First-principles data

3C-carborundum (F$\bar{4}$3m, No. 216), substitutional Mn on the Si site ($\mathrm{Mn_{Si}}$), 3C polytype, charge +1, spin 1, about Td symmetry, nucleus: Si with 4 C at 1.88 to 1.89 Å, 5.35 Å from the atom with the most spin, mean of 12 alike | HSE06 hybrid DFT (remark: may be spin-contaminated; the isotropic part lacks core polarization) | weakest principal silicon-29 hyperfine coupling: -0.26 MHz | ²⁹Si A-tensor principal component of second-largest magnitude: -0.30 MHz | ²⁹Si A-tensor eigenvalue of greatest magnitude: -0.64 MHz